{"compound": "one Cs atom on a free-standing 1H-MoSe2 sheet with an O impurity on one Se site of the upper surface", "system": "where it lands from above", "method": "r²SCAN+rVV10", "atoms-in-molecules (AIM) charge on Cs [e]": 0.89, "shortest Cs-O distance [Å]": 2.78, "shortest Cs-Se distance [Å]": 3.82}